K2Au8SnGe3 (Fmm2) by PET-OMAD-S (machine-learned potential) (remark: doubtful: the cell and its end members may not have kept one structure) -> energy of mixing from KAu4Sn2 and KAu4Ge2 in the I4/mcm structure 4.467 meV/atom